First-principles data

[r2SCAN] orthorhombic silver sulphate: net magnetic moment μ = 0.00 μ_B/atom
[r2SCAN] half-Heusler FeTiTe: net magnetic moment μ = 0.00 μ_B/atom
[r2SCAN] C11b molybdenum digermanide: net magnetic moment μ = 0.00 μ_B/atom
[r2SCAN] Ga3VO7 (R3m): net magnetic moment μ = 0.00 μ_B/atom